Calculated properties

At the r2SCAN level, Gd5Sc3O12 in R-3 shows a theoretical density of 6.49 g/cm³, an E_hull (compound itself excluded from the hull) of 55 meV per atom and an atomization energy per atom of 7.04 eV per atom.

According to r2SCAN+rVV10, rhombohedral Ge2P2Se6 in R-3 has a theoretical density of 4.52 g/cm³, an E_hull (compound itself excluded from the hull) of 60 meV per atom and an atomization energy per atom of 3.30 eV per atom. In the lab, Ge2P2Se6 (amorphous) shows a density of 3.9 g/cm³ (glass).

According to r2SCAN+rVV10, tetragonal AlTaO4 (aluminum tantalate) in I41md has a net magnetization of 0.00 μB/atom.

According to r2SCANh, monoclinic Pr3CBr5 in C2/m (remark: 4f levels left out) has a theoretical bandgap of 2.84 eV.